Computed values

OsRh3B8 (Amm2, orthorhombic) was studied in DFT-LDA, where its unit cell dimension a equals 4.611 Å, its cell length b equals 5.794 Å, its unit-cell parameter c equals 7.975 Å, its ρ_calc equals 9.125 g/cm3, its mean nearest-neighbour distance equals 1.901 Å and its shortest bond length from Os to its first coordination sphere equals 2.128 Å.

Within GGA-PBE, antifluorite Mg2Sn (at 2 GPa) is found to have a unit cell dimension a of 6.710 Å, a ρ_calc of 3.679 g/cm3, a mean nearest-neighbour distance of 2.906 Å, a shortest bond length from Mg to its first coordination sphere of 2.906 Å, a d_max from Mg to its first coordination shell of 2.906 Å and a relative volume variation of -4.348 %. Experimentally, Mg2Sn (Fm-3m) at ambient pressure has a = 6.75 Å (300 K) and a density of 3.6 g/cm³ (300 K).

Within GGA-PBE, InAlBi2 (P-4m2) (+1.6% biaxial strain in the (001) plane) is found to have a unit cell dimension a of 4.772 Å, a unit-cell parameter c of 6.519 Å, a ρ_calc of 6.261 g/cm3, a mean nearest-neighbour distance of 2.859 Å, a shortest bond length from Bi to its first coordination sphere of 2.826 Å and a d_max from Bi to its first coordination shell of 2.956 Å.

Pb5SSeTe3 (I4mm, tetragonal) ([001] axis strained uniaxially by +0.8%) was studied in GGA-PBE, where its unit cell dimension a equals 4.531 Å, its unit-cell parameter c equals 32.20 Å, its ρ_calc equals 7.684 g/cm3, its mean nearest-neighbour distance equals 3.057 Å, its shortest bond length from Se to its first coordination sphere equals 2.936 Å and its d_max from Se to its first coordination shell equals 3.364 Å.